* wz-AlN:Ca,Si with 25% Ca and 25% Si as percentages of all cation sites, stress-free, one quasi-random Al24Ca12Si12N48 cell, single domain: PBEsol (remark: the same calculation in r2SCAN+rVV10 missed its lab check; functionals disagree widely) piezoelectric constant d33 8.6 pm/V, piezoelectric constant d33,f of a clamped film (along c) 5.39 pm/V
* wurtzite Al0.75Sc0.25N alloyed with B at 8.33% of the cation sites, stress-free, one quasi-random Al32Sc12B4N48 cell, single domain: r²SCAN+rVV10 (remark: this method missed its lab check) piezoelectric constant d33 14.6 pm/V, piezoelectric constant d31 -5.4 pm/V, piezoelectric constant d15 -2.6 pm/V, piezoelectric constant d33,f of a clamped film (along c) 9.18 pm/V
* polar Pca2₁ Hf0.5Zr0.5O2 with cation-site Ta and anion-site N fractions of 3.12% and 1.56% respectively, stress-free, one quasi-random Zr16Hf15TaO63N cell, single domain, axis 1 the long one and 3 along the polarization as counted from fluorite: PBEsol (remark: not checked against measurements) piezoelectric constant d33 -2.0 pm/V, piezoelectric constant d31 -2.8 pm/V, piezoelectric constant d32 -2.4 pm/V, piezoelectric constant d15 -3.1 pm/V, piezoelectric constant d24 8.8 pm/V, piezoelectric constant d33,f of a clamped film (along c) -3.67 pm/V
* polar Pca2₁ phase of ZrO2 with 12.5 cat.% Dy and compensating vacancies on 3.12% of O sites, stress-free, one quasi-random Zr28Dy4O62 cell, single domain, axis 1 the long one and 3 along the polarization as counted from fluorite: r2SCAN (remark: not checked against measurements; a more distorted form of the stress-free polar phase is lower) piezoelectric constant d33 -1.3 pm/V, piezoelectric constant d31 -0.3 pm/V, piezoelectric constant d32 -2.8 pm/V, piezoelectric constant d15 -0.3 pm/V, piezoelectric constant d24 11.3 pm/V, piezoelectric constant d33,f of a clamped film (along c) -2.39 pm/V
* wurtzite Al0.67Sc0.33N with Ga on 16.7% of the cation sites, stress-free, one quasi-random Al24Sc16Ga8N48 cell, single domain: LDA (remark: the same calculation in r2SCAN+rVV10 missed its lab check) piezoelectric constant d33 25.8 pm/V, piezoelectric constant d31 -9.4 pm/V, piezoelectric constant d15 -2.9 pm/V, piezoelectric constant d33,f of a clamped film (along c) 12.92 pm/V
* wurtzite AlN alloyed with Sc at 4.17% of the cation sites, stress-free, one quasi-random Al46Sc2N48 cell, single domain: r²SCAN+rVV10 piezoelectric constant d33 6.0 pm/V, piezoelectric constant d31 -2.4 pm/V, piezoelectric constant d15 -2.6 pm/V, piezoelectric constant d33,f of a clamped film (along c) 4.48 pm/V
* polar orthorhombic Hf0.5Zr0.5O2 (space group Pca2_1) with 6.25% of the cations replaced by Gd and 6.25% by Ta, stress-free, one quasi-random Hf14Zr14Gd2Ta2O64 cell, single domain, axis 1 the long one and 3 along the polarization as counted from fluorite: LDA (remark: not checked against measurements) piezoelectric constant d33 -3.3 pm/V, piezoelectric constant d31 -1.2 pm/V, piezoelectric constant d32 -2.2 pm/V, piezoelectric constant d15 -1.7 pm/V, piezoelectric constant d24 8.9 pm/V, piezoelectric constant d33,f of a clamped film (along c) -4.53 pm/V
* polar orthorhombic ZrO2 (space group Pca2_1) with 3.12% of the cations replaced by Ba and 6.25% by Ta, stress-free, one quasi-random Zr29Ta2BaO64 cell, single domain, axis 1 the long one and 3 along the polarization as counted from fluorite: HSE06 (remark: not checked against measurements) piezoelectric constant d33 -1.9 pm/V, piezoelectric constant d31 -6.9 pm/V, piezoelectric constant d32 -2.1 pm/V, piezoelectric constant d15 -4.1 pm/V, piezoelectric constant d24 8.9 pm/V, piezoelectric constant d33,f of a clamped film (along c) -4.30 pm/V